First-principles data

DFT (r2SCAN) gives yttrium scandate (space group R-3) a heat of formation of -3.81 eV per atom.

r²SCAN+rVV10 gives NbSiSb (space group P4/nmm) (spin-paired calculation) a heat of formation of -0.49 eV per atom.

hybrid DFT (HSE06) gives β-quartz silica a heat of formation of -2.92 eV per atom. As measured, SiO2 (phase not stated) has a formation enthalpy of -910.9 kJ/mol (298.15 K, solid).

DFT (r2SCAN) gives PdLa2As2 (space group P6_3/mmc) a heat of formation of -1.57 eV per atom.

r²SCAN+rVV10 gives TiHfSe3 (space group R-3) a heat of formation of -1.44 eV per atom.

DFT (r2SCAN) gives FeInReO6 (space group P-421m) a heat of formation of -1.70 eV per atom.

DFT (r2SCAN) gives AuGeNbO5 (space group P21/c) a heat of formation of -1.90 eV per atom.

r²SCAN+rVV10 gives niobium monoselenide (space group P2_1/m) a heat of formation of -0.88 eV per atom.